Q: What does DFT-r2SCAN give for Ge (Fd3̄m, cubic) (stretched along [100] with all other stress components relaxed to a constant 2 GPa hydrostatic tension, stress and strain in excess of their hydrostatic values)?
A: The interatomic distance for the most elongated Ge–Ge neighbor pair under 27.5% tensile strain is 2.682 angstrom, the interatomic distance for the most elongated Ge–Ge neighbor pair under 30% tensile strain is 2.697 angstrom and the interatomic distance for the most elongated Ge–Ge neighbor pair under 32.5% tensile strain is 2.707 angstrom.